DFT results

Task: estimate the DFT-r2SCAN result for the (103) surface of PrCu2Si2 [I4/mmm].
Answer: E_vac − E_F 4.0 eV

Task: estimate the r²SCAN+rVV10 result for BiInBr6 [R-3].
Answer: hole effective mass in the heaviest direction 2.36 m₀, separation ΔE between the top valence band and the next lower band at the hole band edge 0.15 eV, closest approach in energy of the next band to the lowest conduction band in the vicinity of the CBM 1.30 eV, smallest energy separation to the next band among states near the valence band maximum 0.02 eV, mean effective mass m* of the heavier charge carrier 2.27 m₀ and electron–hole mass asymmetry (larger mean mass divided by smaller) 2.09